DFT results

With r²SCAN+D3(BJ), we obtain for a 2D slab of BiSbSe₂Te (R3m, #160) (2-layer-thick film) a VBM depth below vacuum of 5.62 eV.
Calculations on BaNi₃(112̄0) (R3̄m, #166) (6.1 Å slab) with PBEsol+SOC (remark: doubtful: it includes the strain energy of another functional's geometry) yield a surface energy of 1.33 J/m2.
With HSE06, we obtain for Pb₂CdO₂BrCl (P1̄, #2) (remark: doubtful: it includes the strain energy of another functional's geometry) an excess enthalpy over a mechanical mixture of C2/m Pb₂CdO₂Cl₂ and C2/m Pb₂CdO₂Br₂ of 0.914 meV per atom.
Calculations on Hf₄SeSTe₆ (P3m1, #156) with rev-vdW-DF2 yield a Voigt–Reuss–Hill shear modulus of 19.73 GPa, a Hill Young's modulus EH of 47.35 GPa, an excess enthalpy over a mechanical mixture of P3̄m1 Hf₂SeTe₃ and P3̄m1 Hf₂STe₃ of -0.551 meV per atom and a ν (Hill average) of 0.200.